Calculated properties

Hf₂Ni₂Pd₃Pt (Cm), (001)-oriented surface, slab: large by RPBE => E_ad of H using RPBE -0.57 eV, DFT-RPBE CO adsorption energy -1.14 eV, RPBE adsorption energy of H relative to that of CO 0.58 eV
RhTi3V4S14 (P3), (0001) surface by RPBE => E_ad of H using RPBE -0.13 eV
Pd₂PtSb₃ (P6₃22), (112̄0)-oriented surface by RPBE => E_ad of H using RPBE -0.03 eV, E_ad of S using RPBE -0.10 eV, RPBE adsorption energy difference E_ads(H) − E_ads(S) 0.07 eV
Cu₄ZnAl (Amm2), slab: large by RPBE => E_ad of H using RPBE 0.03 eV
Cu₄Te₃S (I4̄2m), (100)-oriented surface, slab: large by RPBE (remark: relaxed again to a volume 8% larger than its try's) => E_ad of H using RPBE -0.12 eV, DFT-RPBE OOH adsorption energy 4.14 eV, RPBE adsorption energy of H relative to that of OOH -4.26 eV
Ba₂CuGa (P6₃/mmc), (0001)-oriented surface, slab: large by RPBE => E_ad of H using RPBE -0.36 eV, DFT-RPBE CO adsorption energy -0.51 eV, RPBE adsorption energy of H relative to that of CO 0.15 eV
D0a MoNi₃, (100)-oriented surface, slab: large by RPBE => E_ad of H using RPBE -0.59 eV, E_ad of N using RPBE -0.64 eV, RPBE adsorption energy difference E_ads(H) − E_ads(N) 0.05 eV
ScNiAs (F4̄3m), (110)-oriented surface by RPBE => E_ad of H using RPBE -0.73 eV
BaPt₅ (P6/mmm), (101̄0)-oriented surface by RPBE => E_ad of H using RPBE -0.52 eV
Ag₁₂Cu₄TeBr₁₅ (I4̄3m), (110)-oriented surface, slab: large by RPBE (remark: relaxed again to a volume 11% larger than its try's) => E_ad of H using RPBE 0.20 eV, DFT-RPBE CO adsorption energy -0.53 eV, RPBE adsorption energy of H relative to that of CO 0.73 eV
NiZnSb (F4̄3m), (111)-oriented surface by RPBE => E_ad of H using RPBE -0.17 eV, DFT-RPBE CH₃ adsorption energy 0.68 eV, RPBE adsorption energy of H relative to that of CH₃ -0.85 eV
CoNi2 (P-3m1), (0001) surface by RPBE => E_ad of H using RPBE -0.30 eV